DFT results

Task: estimate the r²SCAN result for La₂₁Co₈Sn₇C₁₂ (lanthanum cobalt tin carbide) in Fm3̄m, No. 225.
Answer: average Bader volume per La atom 24.5 Å^3, average Bader volume per Co atom 13.9 Å^3, average Bader volume per Sn atom 45.2 Å^3 and average Bader volume per C atom 14.4 Å^3